Calculated properties

FeGa₁₂Sc₄ (Im-3m); r²SCAN; net magnetic moment μ 0.10 Bohr magnetons per atom
double perovskite Ca₂NiO₆W; r²SCAN; theoretical density 6.09 g/cm³; ΔE vs. competing phases -4 meV/atom; cohesive energy 6.02 eV/atom
Bi2MoO6 (Aea2), As on Bi's site; the study of a defect in HSE06 (with r2SCAN's lattice and size correction); HSE06 donor charge transition level below the conduction band minimum 1.88 eV; defect acceptor ionization energy EA − EV calculated with HSE06 3.02 eV; ionisation energy of the defect's deepest level with respect to the nearer band edge (HSE06) 1.51 eV
chalcopyrite cadmium tin phosphide; HSE06 with spin-orbit coupling where it matters, at 300 K; HSE06 hole DOS mass 0.43 m_0
Ru₂S₃Se (P2₁), Bi-on-Ru substitution; a hydrogen-like model (on r2SCAN's band mass) (remark: a hydrogen-like estimate); EC − ED 0.01 eV
B₂NbTi (Amm2), (0 0 1) surface plane; RPBE; N adsorption energy (RPBE) -2.52 eV
Cd₂Hg₂MgTe₅ (Cm); r2SCAN+rVV10; theoretical density 6.22 g/cm³; ΔE vs. competing phases 7 meV/atom; cohesive energy 2.32 eV/atom
As₄Nb₅ (I4/m), (1 1 0) surface plane; r²SCAN; γ_surf 0.92 J m⁻²